First-principles data

Compound, Case, Functional, Remark, Result
perovskite SrTiO3 with 1 Y_Ti and 1 Ta_Ti substitutions in 8 formula units, "stress-free P1 structure, lowest-energy arrangement identified", r2SCAN+rVV10, not checked against measurements, calculated band gap E_g 2.51 eV
polar orthorhombic (Pca21) ZrO2 with Al on 12.5% of the cation sites and compensating vacancies on 3.12% of the O sites, "stress-free, one quasi-random Zr28Al4O62 cell, lowest unconstrained path found for polarization reversal in 32 formula units", HSE06 on r2SCAN+rVV10 geometries, the polar phase is strongly distorted, calculated band gap E_g (at the transition state) 5.14 eV
1L SnS2 on 1L HfS2 in parallel orientation with AbC BcA registry, "atomic planes listed from the bottom, A/B/C for anions, layers strained to share one in-plane unit cell", r2SCAN+rVV10, not checked against measurements, calculated band gap E_g 1.53 eV
layered hexagonal (held flat) GaN with Sr on 8.33% of the cation sites and Ti on 8.33% of the cation sites, "stress-free, one quasi-random Ga40Sr4Ti4N48 cell", GGA-PBEsol, the same calculation in HSE06 missed its lab check, calculated band gap E_g (counting any defect levels) 1.25 eV